Simulation summary

Task: estimate the optB88-vdW//rev-vdW-DF2 result for Rh(CH<sub>2</sub>CHCH<sub>2</sub>)(CO)<sub>2</sub>* dissociation to Rh(CH<sub>2</sub>CHCH)(CO)<sub>2</sub>* + H* on NH/Rh(211) with 7.5 NH species/nm² (1.07 nm² surface supercell) (remark: the same calculation in rev-vdW-DF2 missed its lab check on clean surfaces' barriers; the layer rearranges into a higher form than its reference, and a lower one may exist).
Answer: barrier height from the adsorbed reactant to the transition state 1.18 eV and transition-state energy relative to the gas-phase reactant -0.98 eV

Task: estimate the RPBE//rev-vdW-DF2 result for RuF5(ads) → RuF4(ads) + F(ads) on Ru(0001) at a CO precoverage of 7.9 nm⁻² (1.02 nm² surface supercell).
Answer: barrier height from the adsorbed reactant to the transition state 0.16 eV, transition-state energy relative to the gas-phase reactant -0.56 eV and ΔE<sub>TS</sub> relative to the clean surface (gas-phase reference for both) 2.00 eV